Task: estimate the r²SCAN+rVV10 result for wurtzite AlN with Ga on 12.5% of the cation sites and Gd on 12.5% of the cation sites (stress-free, one quasi-random Al36Ga6Gd6N48 cell, single domain) (remark: this method missed its lab check).
Answer: piezoelectric constant d33 7.2 pm/V, piezoelectric constant d31 -3.2 pm/V, piezoelectric constant d15 -4.4 pm/V and piezoelectric constant d33,f of a clamped film (along c) 4.83 pm/V

Task: estimate the DFT (r2SCAN) result for ZrO2 (polar orthorhombic, No. 29) doped with Ba and W on 6.25% and 6.25% of the cation sites respectively (stress-free, one quasi-random Zr28Ba2W2O64 cell, single domain, axis 1 the long one and 3 along the polarization as counted from fluorite) (remark: not checked against measurements; the polar phase is strongly distorted; uncertain, as one strain is very soft; functionals disagree widely).
Answer: piezoelectric constant d33 -17.4 pm/V

Task: estimate the DFT (LDA) result for polar orthorhombic (Pca21) Hf0.5Zr0.5O2 with La on 12.5% of the cation sites and Ta on 12.5% of the cation sites (stress-free, one quasi-random Hf12Zr12La4Ta4O64 cell, single domain, axis 1 the long one and 3 along the polarization as counted from fluorite) (remark: not checked against measurements; uncertain, as one strain is very soft).
Answer: piezoelectric constant d33 -4.2 pm/V, piezoelectric constant d31 -8.7 pm/V, piezoelectric constant d32 -0.8 pm/V, piezoelectric constant d15 -1.1 pm/V and piezoelectric constant d24 18.6 pm/V

Task: estimate the hybrid DFT (HSE06) result for AlN (wurtzite), Er content 4.17% of cation sites (stress-free, one quasi-random Al46Er2N48 cell, single domain) (remark: the same calculation in r2SCAN+rVV10 missed its lab check).
Answer: piezoelectric constant d33 6.2 pm/V, piezoelectric constant d31 -2.5 pm/V, piezoelectric constant d15 -2.9 pm/V and piezoelectric constant d33,f of a clamped film (along c) 4.53 pm/V

Task: estimate the DFT-PBEsol result for wurtzite Al0.75Sc0.25N co-doped with Ca (2.08% of cation sites) and Hf (2.08% of cation sites) (stress-free, one quasi-random Al34Sc12HfCaN48 cell, single domain) (remark: the same calculation in r2SCAN+rVV10 missed its lab check).
Answer: piezoelectric constant d33 19.3 pm/V, piezoelectric constant d31 -7.2 pm/V, piezoelectric constant d15 -3.2 pm/V and piezoelectric constant d33,f of a clamped film (along c) 10.87 pm/V

Task: estimate the DFT (LDA) result for ZrO2 (polar orthorhombic, No. 29) doped with Gd and Nb on 6.25% and 6.25% of the cation sites respectively (stress-free, one quasi-random Zr28Gd2Nb2O64 cell, single domain, axis 1 the long one and 3 along the polarization as counted from fluorite) (remark: not checked against measurements).
Answer: piezoelectric constant d33 -3.9 pm/V, piezoelectric constant d31 -0.9 pm/V, piezoelectric constant d32 -2.9 pm/V, piezoelectric constant d15 -2.0 pm/V, piezoelectric constant d24 10.1 pm/V and piezoelectric constant d33,f of a clamped film (along c) -5.28 pm/V

Q: What does r²SCAN+rVV10 give for polar orthorhombic (Pca21) Hf0.5Zr0.5O2 with Bi on 12.5% of the cation sites and compensating vacancies on 3.12% of the O sites (stress-free, one quasi-random Hf14Zr14Bi4O62 cell, single domain, axis 1 the long one and 3 along the polarization as counted from fluorite) (remark: not checked against measurements)?
A: The piezoelectric constant d33 is -3.4 pm/V, the piezoelectric constant d31 is -4.2 pm/V, the piezoelectric constant d32 is -3.8 pm/V, the piezoelectric constant d15 is -9.8 pm/V, the piezoelectric constant d24 is 8.2 pm/V and the piezoelectric constant d33,f of a clamped film (along c) is -5.85 pm/V.

Q: What does r²SCAN+rVV10 give for wurtzite AlN with oxygen substituted on 12.5% of anion sites and a compensating cation-vacancy concentration of 4.17% of cation sites (stress-free, Al46N42O6 cell, single domain) (remark: this method missed its lab check)?
A: The piezoelectric constant d33 is 5.6 pm/V, the piezoelectric constant d31 is -2.6 pm/V, the piezoelectric constant d15 is -2.8 pm/V and the piezoelectric constant d33,f of a clamped film (along c) is 4.13 pm/V.

Task: estimate the DFT-PBEsol result for polar orthorhombic Hf0.5Zr0.5O2 whose cation sites are 6.25% Al and 6.25% Sc, with 3.12% of the O sites vacant to compensate (stress-free, one quasi-random Hf14Zr14Al2Sc2O62 cell, single domain, axis 1 the long one and 3 along the polarization as counted from fluorite) (remark: not checked against measurements; a more distorted form of the stress-free polar phase is lower; uncertain, as one strain is very soft).
Answer: piezoelectric constant d33 -4.8 pm/V, piezoelectric constant d31 -4.0 pm/V, piezoelectric constant d32 -4.1 pm/V, piezoelectric constant d15 -8.0 pm/V and piezoelectric constant d24 18.5 pm/V

Task: estimate the r²SCAN+rVV10 result for polar orthorhombic Hf0.25Zr0.75O2 (space group 29) with cation-site Sr at 3.12% and compensating O vacancies on 1.56% of the O sublattice (stress-free, one quasi-random Zr24Hf7SrO63 cell, single domain, axis 1 the long one and 3 along the polarization as counted from fluorite) (remark: not checked against measurements).
Answer: piezoelectric constant d33 -2.6 pm/V, piezoelectric constant d31 -1.9 pm/V, piezoelectric constant d32 -3.5 pm/V, piezoelectric constant d15 -2.9 pm/V, piezoelectric constant d24 7.3 pm/V and piezoelectric constant d33,f of a clamped film (along c) -4.31 pm/V

Task: estimate the DFT (LDA) result for wurtzite GaN with Ca on 16.7% of the cation sites and Sn on 16.7% of the cation sites (stress-free, one quasi-random Ga32Ca8Sn8N48 cell, single domain) (remark: the same calculation in r2SCAN+rVV10 missed its lab check; the gap is narrow, which makes responses unsure).
Answer: piezoelectric constant d33 7.2 pm/V, piezoelectric constant d31 -3.4 pm/V, piezoelectric constant d15 -5.6 pm/V and piezoelectric constant d33,f of a clamped film (along c) 4.53 pm/V

Task: estimate the r²SCAN+rVV10 result for polar orthorhombic (Pca21) Hf0.5Zr0.5O2 with La on 6.25% of the cation sites and F on 3.12% of the anion sites (stress-free, one quasi-random Hf15Zr15La2O62F2 cell, single domain, axis 1 the long one and 3 along the polarization as counted from fluorite) (remark: not checked against measurements).
Answer: piezoelectric constant d33 -2.7 pm/V, piezoelectric constant d31 -3.2 pm/V, piezoelectric constant d32 -1.7 pm/V, piezoelectric constant d15 -3.1 pm/V, piezoelectric constant d24 8.5 pm/V and piezoelectric constant d33,f of a clamped film (along c) -4.28 pm/V

Q: What does DFT-PBEsol give for Zn0.67Mg0.33O (wurtzite), Ca content 4.17% of cation sites (stress-free, one quasi-random Zn30Mg16Ca2O48 cell, single domain) (remark: the same calculation in r2SCAN+rVV10 missed its lab check)?
A: The piezoelectric constant d33 is 18.0 pm/V, the piezoelectric constant d31 is -8.1 pm/V, the piezoelectric constant d15 is -11.4 pm/V and the piezoelectric constant d33,f of a clamped film (along c) is 8.52 pm/V.

Task: estimate the hybrid DFT (HSE06) result for ZnO (wurtzite), Mg content 25% of all cation sites, adjacent basal planes filled in turn by Mg (stress-free, Zn36Mg12O48 cell, single domain) (remark: the same calculation in r2SCAN+rVV10 missed its lab check).
Answer: piezoelectric constant d33 11.6 pm/V, piezoelectric constant d31 -5.3 pm/V, piezoelectric constant d15 -9.4 pm/V and piezoelectric constant d33,f of a clamped film (along c) 6.38 pm/V

Task: estimate the hybrid DFT (HSE06) result for polar orthorhombic (Pca21) Hf0.5Zr0.5O2 with Sc on 18.8% of the cation sites and compensating vacancies on 4.69% of the O sites (stress-free, one quasi-random Hf13Zr13Sc6O61 cell, single domain, axis 1 the long one and 3 along the polarization as counted from fluorite) (remark: not checked against measurements; the polar phase is strongly distorted; a more distorted form of the stress-free polar phase is lower; uncertain, as one strain is very soft; functionals disagree widely).
Answer: piezoelectric constant d33 5.0 pm/V

Q: What does DFT-PBEsol give for polar orthorhombic ZrO2 whose cation sites are 3.12% Al and 3.12% Gd, with 1.56% of the O sites vacant to compensate (stress-free, one quasi-random Zr30AlGdO63 cell, single domain, axis 1 the long one and 3 along the polarization as counted from fluorite) (remark: not checked against measurements)?
A: The piezoelectric constant d33 is -2.7 pm/V, the piezoelectric constant d31 is -2.9 pm/V, the piezoelectric constant d32 is -2.8 pm/V, the piezoelectric constant d15 is -2.8 pm/V, the piezoelectric constant d24 is 12.1 pm/V and the piezoelectric constant d33,f of a clamped film (along c) is -4.47 pm/V.